Calculations on a freestanding sheet of NbCoS$_{4}$ (+1% uniaxial strain along the shortest lattice vector) with HSE06 (remark: doubtful: the step to a band edge, which was taken from another method's bands, may not hold here) yield a calculated smallest direct gap of 1.163 eV.
Calculations on wurtzite ZnS (P63mc) (+1.5% biaxial strain in the (10-10) plane) with HSE06@PBE yield a calculated smallest direct gap of 3.260 eV. As measured, unstrained ZnS (2H, P63mc) has a band gap of 3.91 eV (2 K, gap at Gamma).